DFT results

orthorhombic NbIr₂Co in Amm2, no. 38 was studied in vdW-DF2 (remark: doubtful: it includes the strain energy of another functional's geometry), where its formation energy equals -0.35 eV/atom. trigonal In₄P in P3̄m1, no. 164 was studied in LDA (remark: doubtful: it includes the strain energy of another functional's geometry), where its formation energy equals -0.01 eV/atom. When HgS (cinnabar, P3121) is measured, the formation enthalpy is -13.9 kcal/mol (red form). trigonal HgS in P3m1, no. 156 was studied in HSE06 (remark: doubtful: it includes the strain energy of another functional's geometry), where its formation energy equals -0.21 eV/atom. tetragonal La₂PdMgSb₂O₂ in P4̄m2, no. 115 was studied in MACE-MPA-0 (machine-learned potential), where its formation energy equals -1.95 eV/atom. Within mBEEF, In2STe2 in C2/m (remark: doubtful: it includes the strain energy of another functional's geometry) is found to have a formation energy of -0.45 eV/atom. Within PBEsol+D3(BJ), Ba2CaS3 in P-3m1 is found to have a formation energy of -2.48 eV/atom. Within SevenNet-l3i5 (machine-learned potential), Sc3SbO3 in C2/m is found to have a formation energy of -2.71 eV/atom. Within PBEsol, trigonal Ta₂NbGe₃C₆ in P3m1, no. 156 is found to have a formation energy of 0.34 eV/atom. Within revTPSS, tetragonal KLaHf₂O₆ in P4/mmm, no. 123 is found to have a formation energy of -3.31 eV/atom. orthorhombic CoZrNi₂Si₄ in Pmm2, no. 25 was studied in PET-OMat-S (machine-learned potential) (remark: doubtful: it relaxed to a cell whose proportions differ from the given one's by over 8%), where its formation energy equals -0.43 eV/atom. Hf2Al2C3 in C2/m was studied in PBEsol, where its formation energy equals -0.39 eV/atom. monoclinic ordered Zn₀.₂Cd₀.₂Hg₀.₆S₀.₄Te₀.₆ in Pm, no. 6 was studied in MACE-MPA-0 (machine-learned potential), where its formation energy equals -0.30 eV/atom.